Computed values

We ran PBE+U+D3(BJ) on trigonal Cu₂InScO₄ (#164) and found that its volume per atom is 13.4 Å^3/atom. When orthorhombic Fe₂PtNi (#25) is calculated with DFT-r2SCAN, the volume per atom is 12.9 Å^3/atom.